{"compound": "BaPd₄BiP₂", "space_group": "P4/mmm", "system": "point defect Pd_P⁰, supercell size: 32 atoms, reference: pure elements", "method": "PBEsol", "remark": "doubtful", "formation enthalpy [eV]": 0.7}
{"compound": "AgCuHgGeSe₄", "space_group": "I4̄", "system": "point defect V_Se⁰, supercell size: 32 atoms, reference: pure elements", "method": "r2SCAN", "formation enthalpy [eV]": 1.7}
{"compound": "Zr₃Pd₄Sb₄", "space_group": "I4̄2m", "system": "point defect Zr_Sb⁰ (site 1 of 2), supercell size: 33 atoms, reference: pure elements", "method": "r2SCAN", "formation enthalpy [eV]": 3.7}
{"compound": "Zr5Ti3N8", "space_group": "P2/m", "system": "neutral Ti-on-Zr antisite (site 3 of 3), 32-atom cell, from the pure elements", "method": "PBEsol", "formation enthalpy [eV]": 0.3}